DFT results

compound	symmetry	functional	result
monoclinic MoNb8W2	C2/m	r²SCAN	elastic constant (C11) 276 GPa; elastic constant (C12) 163 GPa; elastic constant (C13) 180 GPa; elastic constant (C22) 251 GPa; elastic constant (C23) 188 GPa; elastic constant (C33) 242 GPa
HfZr3N	Pmn21	r²SCAN	elastic constant (C44) 55.7 GPa; elastic constant (C55) 74.9 GPa; elastic constant (C66) 42.1 GPa
monoclinic Cu3GeS2Se2	C2	r²SCAN	elastic constant (C44) 41.0 GPa; elastic constant (C55) 26.9 GPa; elastic constant (C66) 42.6 GPa; elastic constant (C15) -11.5 GPa; elastic constant (C25) 0.5 GPa; elastic constant (C35) 11.7 GPa
monoclinic Se3Th	P21/m	r²SCAN+rVV10	elastic constant (C11) 72.7 GPa; elastic constant (C12) 20.9 GPa; elastic constant (C13) 14.0 GPa; elastic constant (C22) 93.5 GPa; elastic constant (C23) 22.5 GPa; elastic constant (C33) 35.6 GPa
tetragonal AgHfPd6	P4/mmm	r²SCAN	elastic constant (C11) 204 GPa; elastic constant (C12) 155 GPa; elastic constant (C13) 150 GPa; elastic constant (C33) 210 GPa; elastic constant (C44) 83.4 GPa; elastic constant (C66) 89.5 GPa
monoclinic Ba2PSb2Sn2	C2/m	r²SCAN+rVV10	elastic constant (C44) 19.0 GPa; elastic constant (C55) 14.7 GPa; elastic constant (C66) 6.4 GPa; elastic constant (C15) 4.7 GPa; elastic constant (C25) 1.4 GPa; elastic constant (C35) 1.5 GPa
BaAs2P	C2/m	r²SCAN+rVV10	elastic constant (C46) -4.8 GPa
tetragonal FeIrNbRh	I-4m2	r²SCAN	elastic constant (C11) 324 GPa; elastic constant (C12) 183 GPa; elastic constant (C13) 205 GPa; elastic constant (C33) 379 GPa; elastic constant (C44) 130 GPa; elastic constant (C66) 145 GPa
hexagonal AgInLa	P-62m	r²SCAN	elastic constant (C11) 95.0 GPa; elastic constant (C12) 38.3 GPa; elastic constant (C13) 55.5 GPa; elastic constant (C33) 94.9 GPa; elastic constant (C44) 36.5 GPa
VP	I41md	r²SCAN	elastic constant (C11) 331 GPa; elastic constant (C12) 162 GPa; elastic constant (C13) 112 GPa; elastic constant (C33) 271 GPa; elastic constant (C44) 124 GPa; elastic constant (C66) 191 GPa
monoclinic Pd3Si	C2/m	r²SCAN	elastic constant (C44) 39.0 GPa; elastic constant (C55) 67.9 GPa; elastic constant (C66) 62.9 GPa; elastic constant (C15) 1.1 GPa; elastic constant (C25) -11.4 GPa; elastic constant (C35) -4.6 GPa
monoclinic Cu2GeS4Sr	C2	r²SCAN	elastic constant (C11) 79.1 GPa; elastic constant (C12) 50.3 GPa; elastic constant (C13) 22.4 GPa; elastic constant (C22) 118 GPa; elastic constant (C23) 22.3 GPa; elastic constant (C33) 54.3 GPa
monoclinic AgBaTe3Y	P21/m	r²SCAN+rVV10	elastic constant (C46) -1.1 GPa
monoclinic CoF5Sr	C2/c	r²SCAN+U	elastic constant (C11) 137 GPa; elastic constant (C12) 19.0 GPa; elastic constant (C13) 49.4 GPa; elastic constant (C22) 111 GPa; elastic constant (C23) 47.8 GPa; elastic constant (C33) 99.9 GPa
rhombohedral ordered Ba0.5Sr0.5SeO4	R-3	r²SCAN	elastic constant (C15) -4.7 GPa
MgHfCuZn	F-43m	r²SCAN	elastic constant (C11) 149 GPa; elastic constant (C12) 83.7 GPa; elastic constant (C44) 79.0 GPa